Simulation summary

When HgCdCu4Si2O8 (#6) is calculated with HSE06, the calculated energy band gap is 0.42 eV.

We ran AM05 on the (010) surface of ZnLiNaSe2 (#12) (4.0 Å thick film) (remark: doubtful: it includes the strain energy of another functional's geometry) and found that its surface energy σ is 0.44 J m⁻².

When the (110) surface of PdPtHfMg (#216) (4.6 Å thick film) is calculated with PBEsol, the WF is 3.99 eV.

When the (101) surface of Al3CoRu2 (#123) (8.4 Å thick film) is calculated with mTASK, the spin polarization near the Fermi level is -22.62 % and the maximum site-projected spin moment is 1.374 μB.